Simulation summary

## Sn3S2Se (space group P-3m1)
PET-MAD-S 1.6 (machine-learned potential) results
volume: 25.6 Å3/atom

## MoW6 (space group Fmmm), +1.5% uniaxial strain along [010]
PET-OMat-S (machine-learned potential) results
elastic strain energy: 3.838 meV/atom
longitudinal stress in uniaxial tension (+) or compression (−): 5.117 GPa

## HgCd5S3Se3 (space group Cm)
Stillinger-Weber (force field) results
G_VRH: 33.17 GPa
polycrystalline Young's modulus (Hill): 83.48 GPa

## α-BiB3O6 (space group C2)
mBJ results
computed E_g^dir: 5.420 eV

## TiZrGe2 (space group Pmma), +4.5% shear strain between [010] and [001]
PET-OMat-S (machine-learned potential) results
elastic strain energy: 1.731 meV/atom
shear stress: 0.704 GPa

## Al2NP (space group Cm)
PET-OMAD-S (machine-learned potential) results
bulk modulus B: 111 GPa

## Ru3Ni (space group Immm), on the lattice of Ru3Al
DFT (PBEsol) results
average distance from each atom to its closest neighbor: 2.469 Å
average distance from the Ni site to its 14 nearest neighbors: 2.755 Å

## Al4PAs2Sb (space group Amm2)
PET-OMat-S (machine-learned potential) results
G_VRH: 35.40 GPa
polycrystalline Young's modulus (Hill): 89.51 GPa
Poisson's ratio ν_H in the Hill approximation: 0.264
hardness (Vickers, empirical estimate): 5.346 GPa
polycrystalline longitudinal sound velocity: 5.628 km s⁻¹
shear sound speed (polycrystalline): 3.186 km s⁻¹

## CuCo5Te8 (space group F-43m)
vdW-DF-C09 results
ΔE_f: 0.01 eV atom⁻¹

## YLa3O6 (space group P3m1), +1% biaxial strain in the (0001) plane
DFT (PBEsol) results
electron band mass: 1.19 m_e

## MoCrN2 (space group P-3m1), -1.5% biaxial strain in the (11-20) plane
DFT (PBE) results
remark: doubtful
volume: 8.9 Å3/atom

## Zn3Zr (space group Pm-3m)
r2SCAN meta-GGA results
N(E) within ~0.2 eV of E_F: 0.618 states/eV per atom
mean Fermi velocity ⟨v_F⟩: 4.617 10⁵ m/s

## LiSbF2Br2 (space group P4mm)
PBE+D3(BJ) results
volume: 19.5 Å3/atom

## AlGaSb2 (space group P-4m2)
DFT-LDA results
computed bandgap: 0.41 eV

## MoSe2, 2D slab, -1.2% uniaxial strain in its plane, at right angles to a shortest lattice vector
DFT (PBEsol) results
conduction band minimum below the vacuum level: 3.75 eV

## CuAu-I-type Ga2SbAs
DFT (PBE) results
calculated density: 5.206 g/cm³
average distance from each atom to its closest neighbor: 2.564 Å
cell length a: 4.233 Å
cell length c: 5.983 Å
average distance from the Ga site to its 4 nearest neighbors: 2.593 Å